{"compound": "Ni2PtAl3", "space_group": "Cmmm", "method": "MACE-MPA-0 (machine-learned potential)", "remark": "without LO-TO splitting", "highest zone-center phonon frequency [cm⁻¹]": 337}
{"compound": "monoclinic Nb1 Rh1", "space_group": "P2/m", "method": "PBEsol", "remark": "without LO-TO splitting", "highest zone-center phonon frequency [cm⁻¹]": 214}
{"compound": "hexagonal Ca1 F6 K1 Sc1", "space_group": "P-6", "method": "LDA", "remark": "without LO-TO splitting", "highest zone-center phonon frequency [cm⁻¹]": 459}
{"compound": "orthorhombic Ga5 Zr3", "space_group": "Pmmm", "method": "r²SCAN", "remark": "without LO-TO splitting", "highest zone-center phonon frequency [cm⁻¹]": 245}